First-principles data

| Crystal | Method | Remark | SD over samples of ε(+1/-1) (most stable site for each charge, hydride only at q = -1) [eV] |
|---|---|---|---|
| interstitial H in amorphous InGaZnO4 of low density (5.24 g/cm³) | HSE06 | a learned potential made the glass; not checked against measurements; the RPA puts such levels lower in energy | 0.14 |